Computed values

[DFT-r2SCAN] hexagonal LaAu₅ (#191): bulk modulus B0 = 120 GPa
[DFT-r2SCAN] cubic Rb₃CoH₆ (#225): bulk modulus B0 = 26 GPa